| compound | space group | case | functional | remark | result |
|---|---|---|---|---|---|
| TiSiO4 | C2 | - | PBE | - | hole mass (harmonic mean over directions) 1.587 m_e |
| Ga2Al3Sb2As3 | Cm | - | PBEsol | - | hole mass (harmonic mean over directions) 0.153 m_e |
| La₂Na₂O₁₀Zr₃ | I4/mmm, tetragonal | at 2 GPa | r2SCAN+rVV10 | - | hole mass (harmonic mean over directions) 1.384 m_e |
| cuprous chromite | C2/m, monoclinic | biaxially strained by +1% in the (001) plane | PBEsol | doubtful | hole mass (harmonic mean over directions) 1.666 m_e |
| cubic cesium antimonide | - | -2% strain applied along the [110] axis | PBE+rVV10L | doubtful | hole mass (harmonic mean over directions) 0.686 m_e |
| ordered Ge₀.₅Si₂.₅N₄ | Pm, monoclinic | biaxially strained by -1.2% in the (010) plane | GFN1-xTB (tight binding) | - | hole mass (harmonic mean over directions) 1.811 m_e; energy relative to the unstrained cell 4.048 meV/atom; mean in-plane stress, positive in tension -4.721 GPa |
| ordered AlP₀.₂₅As₀.₇₅ | Cm, monoclinic | biaxially strained by -2.25% in the (001) plane | PBEsol+D3(BJ) | - | hole mass (harmonic mean over directions) 0.340 m_e |
| AlB5N6 | Amm2 | at 6 GPa | LAK | doubtful | hole mass (harmonic mean over directions) 1.139 m_e |